Relaxed structures from a DFT study of these cases:
- dicarbonyl(methylcyclopentadienyl)(nitrosyl)molybdenum adsorbed on a full inhibitor layer of bis(dimethylamino)dimethylsilane (bound by SiMe2(NMe2)2 + H* → SiC4H12N* + C2H7N; 2.1 per nm²) on amorphous SiO2 with 4.1 OH per nm²
- the reaction O-H* + Mo(MeCp)(CO)2(NO) → O-Mo(CO)2(NO)* + MeCpH (Mo(MeCp)(CO)2(NO) = dicarbonyl(methylcyclopentadienyl)(nitrosyl)molybdenum) at a full inhibitor layer of bis(dimethylamino)dimethylsilane (bound by SiMe2(NMe2)2 + H* → SiC4H12N* + C2H7N; 2.1 per nm²) on amorphous SiO2 with 4.1 OH per nm²
- the reaction [C4H12NSi]* + Mo(MeCp)(CO)2(NO) → [C4H12NSi]Mo(MeCp)(CO)(NO)* + CO (Mo(MeCp)(CO)2(NO) = dicarbonyl(methylcyclopentadienyl)(nitrosyl)molybdenum) at a full inhibitor layer of bis(dimethylamino)dimethylsilane (bound by SiMe2(NMe2)2 + H* → SiC4H12N* + C2H7N; 2.1 per nm²) on amorphous SiO2 with 4.1 OH per nm²
- the reaction Mo(MeCp)(CO)2(NO) → Mo(MeCp)(CO)(NO)* + CO (Mo(MeCp)(CO)2(NO) = dicarbonyl(methylcyclopentadienyl)(nitrosyl)molybdenum) at a full inhibitor layer of bis(dimethylamino)dimethylsilane (bound by SiMe2(NMe2)2 + H* → SiC4H12N* + C2H7N; 2.1 per nm²) on amorphous SiO2 with 4.1 OH per nm²
- dicarbonyl(methylcyclopentadienyl)(nitrosyl)molybdenum adsorbed on a full inhibitor layer of bis(dimethylamino)dimethylsilane (bound by SiMe2(NMe2)2 + H* → SiC4H12N* + C2H7N; 2.1 per nm²), less one molecule per cell, on amorphous SiO2 with 4.1 OH per nm²
- the reaction O-H* + Mo(MeCp)(CO)2(NO) → O-Mo(CO)2(NO)* + MeCpH (Mo(MeCp)(CO)2(NO) = dicarbonyl(methylcyclopentadienyl)(nitrosyl)molybdenum) at a full inhibitor layer of bis(dimethylamino)dimethylsilane (bound by SiMe2(NMe2)2 + H* → SiC4H12N* + C2H7N; 2.1 per nm²), less one molecule per cell, on amorphous SiO2 with 4.1 OH per nm²
- the reaction Mo(MeCp)(CO)2(NO) → Mo(MeCp)(CO)(NO)* + CO (Mo(MeCp)(CO)2(NO) = dicarbonyl(methylcyclopentadienyl)(nitrosyl)molybdenum) at a full inhibitor layer of bis(dimethylamino)dimethylsilane (bound by SiMe2(NMe2)2 + H* → SiC4H12N* + C2H7N; 2.1 per nm²), less one molecule per cell, on amorphous SiO2 with 4.1 OH per nm²
- the reaction [C4H12NSi]* + Mo(MeCp)(CO)2(NO) → [C4H12NSi]Mo(MeCp)(CO)(NO)* + CO (Mo(MeCp)(CO)2(NO) = dicarbonyl(methylcyclopentadienyl)(nitrosyl)molybdenum) at a full inhibitor layer of bis(dimethylamino)dimethylsilane (bound by SiMe2(NMe2)2 + H* → SiC4H12N* + C2H7N; 2.1 per nm²), less one molecule per cell, on amorphous SiO2 with 4.1 OH per nm²

They can include metastable forms and reference structures, such as a clean host or a free molecule. Learned potentials proposed many of the starting structures, and made any amorphous part.

A slab (C8H34N2O60Si31), relaxed in r2SCAN+rVV10 with the first 34 atoms held:
135
Lattice="12.0481 0 0 -0.1842 12.0409 0 0 0 27.5" pbc="T T F"
H 6.495 8.504 6
H 1.397 2.37 6.221
H 5.891 4.253 6.189
H 11.44 11.547 6.235
O 0.269 11.591 6.618
O 0.771 2.226 6.933
O 8.161 3.645 7.092
H 10.633 4.226 7.212
Si 6.606 3.958 7.436
Si 6.571 8.685 7.449
Si 0.771 0.764 7.654
O 7.192 10.182 7.743
H 2.94 4.14 7.884
Si 9.444 3.98 8.027
O 5.941 2.668 8.148
O 7.549 7.546 8.092
O 5.076 8.57 8.086
O 2.237 0.405 8.21
O 6.488 5.182 8.481
O 9.145 0.083 8.704
O 11.695 0.874 8.784
O 9.067 5.368 8.81
O 3.884 10.753 8.875
O 9.703 2.679 8.951
Si 7.654 6.183 8.968
Si 7.948 10.878 9
Si 3.326 0.06 9.347
Si 10.2 1.178 9.301
Si 4.285 9.267 9.312
O 8.806 9.659 9.647
O 2.968 8.441 9.835
O 6.863 11.426 10.101
O 5.329 9.28 10.562
O 2.308 11.819 10.685
Si 3.021 4.295 9.331
O 3.007 5.889 9.478
O 4.472 1.164 9.661
Si 5.367 2.513 9.664
O 4.392 3.748 9.99
O 1.815 3.577 10.143
O 7.323 6.449 10.528
Si 2.845 7.026 10.582
O 6.556 2.62 10.777
O 10.34 1.075 10.898
Si 9.185 9.484 11.223
O 1.398 6.807 11.286
O 11.737 3.259 11.524
O 10.656 10.03 11.521
O 4.126 7.038 11.591
Si 1.305 3.308 11.659
O 9.009 7.97 11.737
Si 7.087 11.494 11.705
O 9.064 3.163 11.827
Si 10.484 2.324 11.914
Si 4.968 8.403 11.921
O 7.972 0.856 12.036
Si 7.602 2.419 11.997
Si 7.668 7.087 11.969
Si 2 0.281 12.14
O 8.138 10.346 12.108
O 1.959 1.919 12.22
O 0.313 11.811 12.357
O 6.406 7.967 12.513
O 1.69 4.582 12.62
Si 1.158 6.125 12.744
O 5.831 11.374 12.713
Si 11.404 10.614 12.833
O 3.993 9.263 12.874
O 7.977 5.983 13.086
O 2.737 11.608 13.267
O 10.764 1.816 13.4
O 11.699 6.126 13.355
O 0.228 9.358 13.364
O 7.076 2.784 13.478
H 9.312 3.866 13.567
O 1.929 7.175 13.736
O 10.347 11.256 13.901
Si 3.367 10.28 13.97
Si 1.136 8.472 14.374
H 7.972 10.393 14.357
Si 5.938 11.348 14.37
Si 10.317 0.732 14.526
O 9.319 4.215 14.469
Si 8.582 5.658 14.553
O 8.757 1.062 14.818
O 7.142 10.382 14.846
O 6.213 0.801 14.94
Si 7.374 1.924 14.864
Si 11.316 6.453 14.931
O 2.283 9.485 14.891
O 4.557 10.744 14.941
H 1.608 2.882 14.992
O 9.723 6.742 14.991
H 5.998 8.27 15.229
H 2.614 4.302 15.29
H 4.753 7.019 15.304
O 0.087 7.794 15.414
O 7.428 5.576 15.669
O 11.249 0.838 15.816
C 2.011 3.529 15.773
O 11.732 5.225 15.865
C 5.451 7.611 15.904
H 7.316 3.81 16.037
O 7.233 2.85 16.161
H 11.397 1.72 16.273
H 2.689 2.929 16.386
H 4.865 8.241 16.578
Si 0.658 4.284 16.787
Si 6.586 6.476 16.82
H 9.846 3.958 17.038
H 9.059 8.745 17.045
H 7.361 9.227 16.957
H 4.997 4.626 17.127
N 11.68 2.993 17.39
C 8.092 8.701 17.567
C 10.318 3.34 17.8
C 5.654 5.195 17.79
H 1.905 6.173 17.754
N 7.676 7.333 17.816
H 9.722 2.429 17.906
H 1.287 1.879 18.084
H 9.623 6.552 18.136
C 1.334 5.335 18.163
H 6.298 4.472 18.292
C 0.276 2.141 18.397
H 11.76 1.211 18.505
H 5.035 5.682 18.547
H 8.201 9.241 18.515
C 8.637 6.609 18.625
H 10.299 3.874 18.76
H 2.002 4.768 18.816
H 8.298 5.59 18.816
H 0.533 5.753 18.777
H 0.327 2.63 19.379
H 8.777 7.104 19.593

A slab (C16H41MoN3O63Si31), relaxed in r2SCAN+rVV10 with the first 34 atoms held:
155
Lattice="12.0481 0 0 -0.1842 12.0409 0 0 0 35" pbc="T T F"
H 6.495 8.504 6
H 1.397 2.37 6.221
H 5.891 4.253 6.189
H 11.44 11.547 6.236
O 0.269 11.591 6.618
O 0.771 2.226 6.933
O 8.161 3.645 7.092
H 10.633 4.226 7.212
Si 6.606 3.958 7.436
Si 6.571 8.685 7.449
Si 0.771 0.764 7.654
O 7.192 10.182 7.743
H 2.94 4.14 7.884
Si 9.444 3.98 8.027
O 5.941 2.668 8.147
O 7.549 7.546 8.092
O 5.076 8.57 8.086
O 2.237 0.405 8.21
O 6.488 5.182 8.481
O 9.145 0.083 8.704
O 11.695 0.874 8.784
O 9.067 5.368 8.81
O 3.884 10.753 8.875
O 9.703 2.679 8.951
Si 7.654 6.183 8.968
Si 7.948 10.878 9.001
Si 3.326 0.06 9.346
Si 10.2 1.178 9.301
Si 4.285 9.267 9.312
O 8.806 9.659 9.647
O 2.968 8.441 9.835
O 6.863 11.426 10.101
O 5.329 9.28 10.562
O 2.308 11.819 10.685
Si 3.02 4.292 9.331
O 3.005 5.887 9.477
O 4.473 1.164 9.661
Si 5.368 2.513 9.665
O 4.391 3.748 9.991
O 1.813 3.571 10.14
O 7.325 6.441 10.531
Si 2.847 7.025 10.581
O 6.558 2.624 10.776
O 10.343 1.083 10.899
Si 9.192 9.477 11.221
O 1.404 6.799 11.294
O 11.741 3.267 11.539
O 10.668 10.01 11.518
O 4.131 7.036 11.588
Si 1.312 3.303 11.66
O 9.008 7.964 11.738
Si 7.087 11.49 11.708
O 9.064 3.166 11.839
Si 10.486 2.329 11.922
Si 4.962 8.409 11.917
O 7.966 0.856 12.036
Si 7.601 2.42 11.999
Si 7.658 7.093 11.968
Si 2.001 0.276 12.141
O 8.152 10.349 12.104
O 1.957 1.912 12.22
O 0.319 11.795 12.361
O 6.407 7.989 12.499
O 1.728 4.571 12.617
O 5.844 11.345 12.725
Si 1.19 6.111 12.754
Si 11.405 10.6 12.834
O 3.974 9.264 12.857
O 7.924 6.003 13.116
O 2.743 11.613 13.27
O 10.766 1.813 13.405
O 11.741 6.079 13.384
O 0.222 9.343 13.378
O 7.072 2.79 13.478
H 9.267 3.876 13.625
O 1.955 7.174 13.735
O 10.338 11.249 13.885
Si 3.372 10.284 13.965
H 7.956 10.345 14.26
Si 1.15 8.464 14.376
Si 5.955 11.329 14.392
Si 10.31 0.72 14.522
O 9.253 4.242 14.52
Si 8.57 5.712 14.57
O 8.756 1.076 14.813
H 4.848 7.07 14.778
O 7.182 10.373 14.834
O 6.205 0.798 14.915
Si 7.363 1.916 14.86
Si 11.327 6.443 14.941
O 9.744 6.785 14.918
O 2.29 9.485 14.891
O 4.565 10.724 14.939
H 6.116 8.288 15.015
H 1.517 2.913 15.065
H 2.499 4.341 15.402
O 0.123 7.766 15.426
C 5.412 7.634 15.528
O 11.242 0.811 15.811
O 7.485 5.703 15.764
C 1.908 3.546 15.865
O 11.639 5.226 15.928
H 7.427 3.778 16.072
H 4.718 8.27 16.076
O 7.193 2.845 16.158
H 11.341 1.689 16.299
H 4.926 4.465 16.305
H 2.592 2.943 16.466
Si 6.267 6.444 16.636
H 7.908 8.723 16.726
Si 0.524 4.256 16.87
H 9.721 3.916 17.043
C 5.148 5.074 17.185
H 9.018 7.395 17.156
H 3.088 10.416 17.347
N 11.543 2.939 17.408
C 8.226 8.053 17.524
O 6.1 11.25 17.514
H 4.202 5.458 17.567
H 3.224 7.656 17.678
C 10.174 3.281 17.803
H 9.572 2.372 17.881
H 5.583 4.403 17.926
H 1.563 6.191 18.004
N 7.068 7.254 18.018
H 1.142 1.824 18.123
C 6.019 10.239 18.088
C 1.099 5.256 18.322
H 8.613 8.657 18.343
C 0.128 2.088 18.426
C 2.842 10.474 18.407
H 11.609 1.159 18.529
H 8.253 5.529 18.49
H 1.752 10.503 18.496
C 3.502 7.973 18.673
H 10.141 3.796 18.773
H 3.243 11.409 18.796
H 1.827 4.715 18.931
H 0.26 5.523 18.97
C 7.596 6.257 18.985
Mo 5.683 8.7 19.22
C 3.387 9.305 19.159
H 0.168 2.578 19.407
H 6.776 5.73 19.47
H 4.132 6.072 19.708
C 3.984 7.14 19.74
H 8.169 6.78 19.751
N 7.017 9.164 20.326
C 3.811 9.298 20.515
C 4.163 7.964 20.872
O 7.805 9.491 21.153
H 3.848 10.161 21.162
H 4.533 7.647 21.836
O 6.257 9.216 26.348
C 6.853 8.954 27.266

A slab (C15H41MoN3O62Si31), relaxed in r2SCAN+rVV10 with the first 34 atoms held:
153
Lattice="12.0481 0 0 -0.1842 12.0409 0 0 0 35" pbc="T T F"
H 6.495 8.504 6
H 1.397 2.37 6.221
H 5.891 4.253 6.189
H 11.44 11.547 6.236
O 0.269 11.591 6.618
O 0.771 2.226 6.933
O 8.161 3.645 7.092
H 10.633 4.226 7.212
Si 6.606 3.958 7.436
Si 6.571 8.685 7.449
Si 0.771 0.764 7.654
O 7.192 10.182 7.743
H 2.94 4.14 7.884
Si 9.444 3.98 8.027
O 5.941 2.668 8.147
O 7.549 7.546 8.092
O 5.076 8.57 8.086
O 2.237 0.405 8.21
O 6.488 5.182 8.481
O 9.145 0.083 8.704
O 11.695 0.874 8.784
O 9.067 5.368 8.81
O 3.884 10.753 8.875
O 9.703 2.679 8.951
Si 7.654 6.183 8.968
Si 7.948 10.878 9.001
Si 3.326 0.06 9.346
Si 10.2 1.178 9.301
Si 4.285 9.267 9.312
O 8.806 9.659 9.647
O 2.968 8.441 9.835
O 6.863 11.426 10.101
O 5.329 9.28 10.562
O 2.308 11.819 10.685
Si 3.019 4.292 9.331
O 3.005 5.887 9.478
O 4.472 1.164 9.661
Si 5.367 2.513 9.665
O 4.391 3.748 9.991
O 1.813 3.571 10.141
O 7.325 6.441 10.531
Si 2.847 7.025 10.582
O 6.558 2.624 10.775
O 10.343 1.083 10.899
Si 9.192 9.477 11.221
O 1.404 6.799 11.294
O 11.741 3.267 11.54
O 10.669 10.01 11.517
O 4.131 7.036 11.588
Si 1.312 3.303 11.66
O 9.008 7.964 11.738
Si 7.087 11.49 11.708
O 9.064 3.166 11.839
Si 10.486 2.329 11.922
Si 4.962 8.409 11.917
O 7.966 0.856 12.035
Si 7.601 2.42 11.999
Si 7.658 7.094 11.969
Si 2.001 0.276 12.142
O 8.153 10.349 12.103
O 1.957 1.912 12.22
O 0.319 11.794 12.361
O 6.407 7.99 12.499
O 1.728 4.571 12.618
O 5.844 11.345 12.725
Si 1.19 6.111 12.754
Si 11.405 10.6 12.834
O 3.973 9.264 12.857
O 7.923 6.004 13.117
O 2.743 11.614 13.271
O 10.766 1.812 13.405
O 11.741 6.079 13.385
O 0.222 9.342 13.378
O 7.071 2.79 13.478
H 9.266 3.877 13.623
O 1.955 7.174 13.736
O 10.337 11.248 13.885
Si 3.372 10.284 13.965
H 7.958 10.347 14.262
Si 1.15 8.464 14.377
Si 5.956 11.329 14.392
Si 10.31 0.719 14.522
O 9.254 4.242 14.519
Si 8.571 5.712 14.57
O 8.755 1.075 14.811
H 4.873 7.069 14.759
O 7.183 10.373 14.835
O 6.204 0.799 14.915
Si 7.363 1.916 14.86
Si 11.326 6.443 14.942
O 9.744 6.786 14.919
O 2.29 9.486 14.891
O 4.565 10.723 14.939
H 6.12 8.301 15.031
H 1.508 2.907 15.065
H 2.494 4.334 15.401
O 0.123 7.766 15.427
C 5.416 7.633 15.525
O 11.24 0.81 15.811
O 7.487 5.701 15.765
C 1.902 3.54 15.864
O 11.638 5.226 15.929
H 7.426 3.778 16.071
H 4.703 8.254 16.066
O 7.194 2.845 16.157
H 11.337 1.688 16.299
H 4.92 4.468 16.288
H 2.585 2.936 16.465
Si 6.265 6.44 16.634
H 7.916 8.712 16.737
Si 0.52 4.253 16.87
H 9.716 3.918 17.043
C 5.142 5.071 17.173
H 9.017 7.378 17.173
N 11.536 2.938 17.408
H 3.098 10.435 17.356
C 8.227 8.039 17.536
O 6.1 11.248 17.515
H 4.195 5.455 17.554
H 3.215 7.663 17.67
C 10.167 3.282 17.803
H 9.564 2.374 17.881
H 5.572 4.394 17.91
H 1.563 6.183 18.008
N 7.061 7.245 18.023
H 1.133 1.819 18.123
C 6.016 10.234 18.085
C 1.097 5.25 18.324
C 0.119 2.085 18.427
H 8.611 8.641 18.358
C 2.84 10.479 18.415
H 11.599 1.159 18.531
H 8.236 5.514 18.499
H 1.749 10.502 18.493
C 3.495 7.974 18.666
H 10.136 3.797 18.773
H 3.233 11.413 18.818
H 1.822 4.705 18.933
H 0.257 5.518 18.971
C 7.579 6.244 18.991
Mo 5.676 8.696 19.217
C 3.384 9.305 19.16
H 0.161 2.577 19.407
H 6.753 5.72 19.469
H 4.119 6.067 19.69
C 3.974 7.135 19.728
H 8.149 6.763 19.762
N 7.003 9.17 20.326
C 3.808 9.288 20.515
C 4.155 7.952 20.866
O 7.782 9.507 21.158
H 3.847 10.148 21.167
H 4.523 7.627 21.828
